Calculated properties

Q: What does r²SCAN give for orthorhombic AlFe2B2 (space group Cmmm, #65)?
A: The D_calc is 5.89 g cm⁻³, the energy relative to competing phases is 7 meV atom⁻¹, the cohesive energy is 5.37 eV atom⁻¹ and the density of states at the Fermi energy is 0.13 per eV per atom.

Q: What does r²SCAN give for Ti3ON (space group Imm2)?
A: The D_calc is 5.15 g cm⁻³, the energy relative to competing phases is 56 meV atom⁻¹, the cohesive energy is 6.28 eV atom⁻¹ and the density of states at the Fermi energy is 0.68 per eV per atom.

Q: What does r²SCAN give for monoclinic Pr2C2H (space group C2/c, #15)?
A: The D_calc is 5.57 g cm⁻³, the energy relative to competing phases is -3 meV atom⁻¹ and the density of states at the Fermi energy is 0.29 per eV per atom.

Task: estimate the r²SCAN result for hexagonal V4SiC3 (space group P63/mmc, #194).
Answer: D_calc 5.52 g cm⁻³, energy relative to competing phases 66 meV atom⁻¹, cohesive energy 6.34 eV atom⁻¹ and density of states at the Fermi energy 0.71 per eV per atom

Task: estimate the vdW-DF-cx result for tetragonal CdHo4 (space group I4/mmm, #139).
Answer: D_calc 9.38 g cm⁻³, energy relative to competing phases 23 meV atom⁻¹ and density of states at the Fermi energy 1.42 per eV per atom

Q: What does r2SCAN+rVV10 give for Mg2CdZnS4 (space group I-42m)?
A: The D_calc is 3.31 g cm⁻³, the energy relative to competing phases is 36 meV atom⁻¹ and the cohesive energy is 3.62 eV atom⁻¹.

Q: What does r²SCAN give for monoclinic Tl4Si5O12 (space group C2/c, #15)?
A: The D_calc is 5.39 g cm⁻³, the energy relative to competing phases is -21 meV atom⁻¹ and the cohesive energy is 5.55 eV atom⁻¹.

Q: What does r²SCAN give for GaGeO2 (space group R-3m)?
A: The D_calc is 6.13 g cm⁻³, the energy relative to competing phases is 183 meV atom⁻¹, the cohesive energy is 4.56 eV atom⁻¹ and the density of states at the Fermi energy is 0.10 per eV per atom.

Task: estimate the r²SCAN result for RuSb3O7 (space group C2).
Answer: D_calc 6.44 g cm⁻³, energy relative to competing phases 187 meV atom⁻¹ and cohesive energy 4.28 eV atom⁻¹

Q: What does r²SCAN give for CsCl-type AgLa?
A: The D_calc is 7.37 g cm⁻³, the energy relative to competing phases is 7 meV atom⁻¹, the cohesive energy is 3.66 eV atom⁻¹ and the density of states at the Fermi energy is 0.74 per eV per atom.

Q: What does r²SCAN give for Ti3CBi (space group Pm-3m)?
A: The D_calc is 7.64 g cm⁻³, the energy relative to competing phases is 150 meV atom⁻¹, the cohesive energy is 5.23 eV atom⁻¹ and the density of states at the Fermi energy is 0.94 per eV per atom.

Q: What does r²SCAN give for orthorhombic ordered ZrSn0.5Si1.5 (space group C2221, #20)?
A: The D_calc is 5.87 g cm⁻³, the energy relative to competing phases is 223 meV atom⁻¹, the cohesive energy is 5.21 eV atom⁻¹ and the density of states at the Fermi energy is 0.32 per eV per atom.

Task: estimate the r²SCAN result for Sc2BeSi3 (space group P6/mmm).
Answer: D_calc 3.23 g cm⁻³, energy relative to competing phases 42 meV atom⁻¹, cohesive energy 4.89 eV atom⁻¹ and density of states at the Fermi energy 0.18 per eV per atom

Q: What does r²SCAN give for tetragonal Mn2PrGe2 (space group I4/mmm, #139)?
A: The D_calc is 6.83 g cm⁻³, the energy relative to competing phases is -118 meV atom⁻¹ and the density of states at the Fermi energy is 0.45 per eV per atom.

Task: estimate the r2SCAN+U result for triclinic Fe3Na5Sb2O10 (space group P1, #1).
Answer: D_calc 4.84 g cm⁻³ and energy relative to competing phases 65 meV atom⁻¹

Q: What does PBEsol give for monoclinic AlAu (space group P21/m, #11)?
A: The D_calc is 11.02 g cm⁻³, the energy relative to competing phases is -15 meV atom⁻¹ and the density of states at the Fermi energy is 0.23 per eV per atom.
In experiments on it, the density is 10.7 g/cm³ (monoclinic B31).

Task: estimate the r²SCAN result for tetragonal GaMg2AgTe4 (space group I-42m, #121).
Answer: D_calc 4.75 g cm⁻³, energy relative to competing phases 13 meV atom⁻¹ and cohesive energy 2.96 eV atom⁻¹

Q: What does r2SCAN+rVV10 give for trigonal Au2Sb (space group P-3m1, #164)?
A: The D_calc is 13.14 g cm⁻³, the cohesive energy is 3.39 eV atom⁻¹ and the density of states at the Fermi energy is 0.387 per eV per atom.

Task: estimate the r2SCAN+rVV10 result for rhombohedral AlZnSbTe (space group R3m, #160).
Answer: D_calc 4.95 g cm⁻³, energy relative to competing phases 9 meV atom⁻¹ and cohesive energy 3.06 eV atom⁻¹

Task: estimate the r²SCAN result for tetragonal Ir2CsP2 (space group I4/mmm, #139).
Answer: D_calc 8.56 g cm⁻³, cohesive energy 5.10 eV atom⁻¹ and density of states at the Fermi energy 0.218 per eV per atom

Q: What does r²SCAN give for tetragonal CoYBC (space group P4/nmm, #129)?
A: The D_calc is 5.84 g cm⁻³, the energy relative to competing phases is 58 meV atom⁻¹, the cohesive energy is 6.09 eV atom⁻¹ and the density of states at the Fermi energy is 0.54 per eV per atom.

Q: What does r²SCAN give for hexagonal InNi6Ta (space group P63/mmc, #194)?
A: The D_calc is 10.99 g cm⁻³, the energy relative to competing phases is 63 meV atom⁻¹, the cohesive energy is 4.96 eV atom⁻¹ and the density of states at the Fermi energy is 0.18 per eV per atom.

Q: What does r²SCAN give for orthorhombic CdSiAsP (space group I212121, #24)?
A: The D_calc is 4.54 g cm⁻³, the energy relative to competing phases is 6 meV atom⁻¹ and the cohesive energy is 3.24 eV atom⁻¹.

Task: estimate the r²SCAN result for monoclinic TiCu3CsSe4 (space group P21/m, #11).
Answer: D_calc 5.08 g cm⁻³, energy relative to competing phases -15 meV atom⁻¹ and cohesive energy 3.90 eV atom⁻¹

Q: What does r²SCAN give for lanthanum stannate pyrochlore?
A: The D_calc is 6.74 g cm⁻³, the energy relative to competing phases is -120 meV atom⁻¹ and the cohesive energy is 5.90 eV atom⁻¹.

Task: estimate the r2SCAN+rVV10 result for trigonal Ga3SiCN3 (space group P3m1, #156).
Answer: D_calc 5.50 g cm⁻³, energy relative to competing phases 65 meV atom⁻¹ and cohesive energy 5.12 eV atom⁻¹

Task: estimate the r2SCAN+rVV10 result for Ba2InO (space group Cmcm).
Answer: D_calc 5.86 g cm⁻³, energy relative to competing phases 96 meV atom⁻¹, cohesive energy 4.10 eV atom⁻¹ and density of states at the Fermi energy 0.31 per eV per atom

Task: estimate the r2SCAN+rVV10 result for tetragonal Tb2LaSe4 (space group I-42d, #122).
Answer: D_calc 7.51 g cm⁻³, energy relative to competing phases 73 meV atom⁻¹ and density of states at the Fermi energy 0.71 per eV per atom

Task: estimate the r²SCAN result for Ca3Ni2O6 (space group I4/mmm).
Answer: D_calc 4.33 g cm⁻³, energy relative to competing phases 72 meV atom⁻¹, cohesive energy 5.18 eV atom⁻¹ and density of states at the Fermi energy 0.15 per eV per atom

Task: estimate the r2SCAN+rVV10 result for cubic Cr2ZnTe4 (space group Fd-3m, #227).
Answer: D_calc 6.19 g cm⁻³, energy relative to competing phases -3 meV atom⁻¹, cohesive energy 3.22 eV atom⁻¹ and density of states at the Fermi energy 0.02 per eV per atom

Q: What does r²SCAN give for triclinic IrLaO5 (space group P-1, #2)?
A: The D_calc is 6.62 g cm⁻³, the energy relative to competing phases is 147 meV atom⁻¹, the cohesive energy is 5.26 eV atom⁻¹ and the density of states at the Fermi energy is 0.15 per eV per atom.

Q: What does r²SCAN give for tetragonal Ni5La2C3 (space group P4/mbm, #127)?
A: The D_calc is 7.32 g cm⁻³, the energy relative to competing phases is -45 meV atom⁻¹, the cohesive energy is 5.72 eV atom⁻¹ and the density of states at the Fermi energy is 0.23 per eV per atom.